r²SCAN predicts that Sc2S3 in C2/c (at 300 K) has a cubic-to-harmonic force ratio in percent at classical thermal displacements of 17, a percent of heat-carrying phonon scattering due to four-phonon processes of 5 and a tunnelling contribution as a percentage of thermal conductivity of 5.

r²SCAN predicts that ErNiIn in P6̄2m has a superconducting gap with the 4f electrons treated as nonmagnetic of 0.19 meV, a superconducting gap spread without 4f moments of 51 %, a London penetration length excluding 4f moments of 64 nm, a superconducting coherence length without 4f magnetic moments of 260 nm, a renormalized Sommerfeld coefficient γ_0(1 + λ_ep) of 9.0 mJ/(K² mol of formula units) and a total density of states at E_F (spin up + spin down) of 0.82 per eV per atom.

r2SCAN+rVV10 predicts that MnPtS₄ in C2/m (at 300 K) has a lattice contribution to the thermal conductivity of 38 W/mK, an isotopically pure κ_ph of 39 W/mK, a phonon thermal conductivity κ_ph in grains of size 100 nm of 17 W/mK, a lattice thermal diffusivity (D_lat) of 20 mm²/s, a ρc_v of 1.94 MJ/(m³ K) and a heat-capacity-weighted anharmonic phonon linewidth as a percentage of frequency of 0.32.

r²SCAN predicts that CuInW₂O₈ in C2/c (at 300 K) has a lattice contribution to the thermal conductivity along a within one grain of size 100 nm of 2.2 W/mK, a lattice thermal conductivity along the b axis within a single 100 nm grain of 1.8 W/mK and a κ_L ∥ c (within one 100 nm grain) of 3.9 W/mK.

HSE06 + spin-orbit coupling gives holes in the valence band of Ag₃CuS₂ in I4₁/a a Seebeck coefficient α for a doping density of 1e+18/cm³ at 900 K of 798 uV/K, a Seebeck coefficient α for a doping density of 1e+19/cm³ at 900 K of 599 uV/K, a Seebeck coefficient α for a doping density of 1e+20/cm³ at 900 K of 401 uV/K and a Seebeck coefficient α for a doping density of 1e+21/cm³ at 900 K of 203 uV/K.

r²SCAN predicts that TaFeRuGa in F4̄3m (at 300 K) has a lattice contribution to the thermal conductivity of 21 W/mK, an isotopically pure κ_ph of 23 W/mK, a phonon thermal conductivity κ_ph in grains of size 100 nm of 13 W/mK, a lattice thermal diffusivity (D_lat) of 7.5 mm²/s, a ρc_v of 2.80 MJ/(m³ K) and a heat-capacity-weighted anharmonic phonon linewidth as a percentage of frequency of 0.31.

HSE06 + spin-orbit coupling predicts that La2ZnSnS5 in Cmc21 has a thermopower of the undoped material at 600 K assuming DOS-proportional scattering of -424 uV/K and a thermopower of the undoped material at 900 K assuming DOS-proportional scattering of -398 uV/K.

r²SCAN predicts that NaSr3TaO6 in R-3c has a mean onsite force constant of the sodium atoms of 78 N/m, a mean onsite force constant of the strontium atoms of 122 N/m, a mean onsite force constant of the tantalum atoms of 494 N/m and a mean onsite force constant of the oxygen atoms of 162 N/m.

r2SCAN+rVV10 predicts that InAsS in P2₁/m (at 300 K) has a lattice contribution to the thermal conductivity of 1.5 W/mK, an isotopically pure κ_ph of 1.5 W/mK, a phonon thermal conductivity κ_ph in grains of size 100 nm of 1.4 W/mK, a lattice thermal diffusivity (D_lat) of 0.83 mm²/s, a ρc_v of 1.80 MJ/(m³ K) and a heat-capacity-weighted anharmonic phonon linewidth as a percentage of frequency of 7.7.

r²SCAN predicts that Zr₃O in P6₃22 has an intraband plasma frequency Ω_p of 2.4 eV, a root-mean-square Fermi velocity of 0.22 ×10⁶ m/s, an Allen–Dynes logarithmically averaged phonon energy of 17 meV, a root-mean-square phonon energy ħω_2 weighted by electron–phonon coupling of 23 meV, a λ⟨ω²⟩ of 400 meV² and a phonon energy ħω where cumulative λ(ω) reaches λ/2 of 18 meV.

r2SCAN + spin-orbit coupling predicts that Ba₂CaP₂ in P2₁/c has an intrinsic carrier concentration at 900 K of 7.4e+15 cm^-3.

r²SCAN predicts that Li₂PdO₂ in Immm (at 600 K) has a median heat-carrier MFP of 16 nm, a median group velocity of heat-carrying phonons of 3.4 km s⁻¹ and a median lifetime of the phonons responsible for heat conduction of 4.6 ps.

r2SCAN + spin-orbit coupling gives electrons in Hg2ZnTe3 in Cc (remark: The undoped crystal's own electrons and holes change the coefficient by 10 μV/K or more up to 10¹⁸ per cm³ at 600 K and up to 10¹⁹ at 900 K, and the second set's often at heavier doping and lower temperature too. Those values hang on the gap, and on giving electrons and holes the same relaxation time. r2SCAN usually makes a gap too narrow. HSE06 gives these bands a gap of 0.38 eV) a Seebeck coefficient α for a doping density of 1e+18/cm³ at 300 K of -65 uV/K and a Seebeck coefficient α for a doping density of 1e+19/cm³ at 300 K of -39 uV/K.

r2SCAN+rVV10 and r2SCAN gives V2O5 in P21/c a Fröhlich coupling constant α for electrons of 2.18, an electron polaron binding energy of 188 meV, an electron polaron mass of 2.5 m_e and an average LO phonon energy of 85 meV.

r²SCAN predicts that Hf₂(PO₄)₂(SO₄) in Cc has an ion-clamped dielectric constant of 2.69, an ionic part of the relative permittivity of 4.79, an optical index n of 1.64, a birefringence of 0.024, an electronic zero-frequency reflectivity R(0) of 0.059 and an electronic polarizability of 22.2 Å³ per formula unit.

r2SCAN + spin-orbit coupling predicts that electrons in Cu2HgGeSe2S2 in C2 (remark: The undoped crystal's own electrons and holes change the coefficient by 10 μV/K or more up to 10¹⁸ per cm³ at 300 K, up to 10¹⁹ at 600 K and up to 10¹⁹ at 900 K, and the second set's often at heavier doping and lower temperature too. Those values hang on the gap, and on giving electrons and holes the same relaxation time. r2SCAN usually makes a gap too narrow. HSE06 gives these bands a gap of 0.74 eV) has a Seebeck coefficient α for a doping density of 1e+18/cm³ at 900 K of -73 uV/K, a Seebeck coefficient α for a doping density of 1e+19/cm³ at 900 K of -103 uV/K and a Seebeck coefficient α for a doping density of 1e+20/cm³ at 900 K of -122 uV/K.